First-principles data

Compound, Symmetry, System, Method, Remark, Result
Na3 O4 Pu1, Fmmm, +1.2% biaxial strain in the (001) plane, PBEsol, -, highest spin moment of any atom 2.623 μB; E_strain 1.502 meV atom⁻¹; average in-plane stress (tensile positive) 1.498 GPa
PbFe4As10O22, P-1, +1% biaxial strain in the (001) plane, r²SCAN, not the ground state, highest spin moment of any atom 4.084 μB
As1 Gd1 O1 Zn1, P4/nmm, -, HSE06, -, highest spin moment of any atom 6.848 μB
Co1 Pd5, Cmmm, spins 120° spiral, PBEsol, -, highest spin moment of any atom 2.102 μB; mean density of states in a window of roughly ±0.4 eV centred on E_F 1.547 states/eV per atom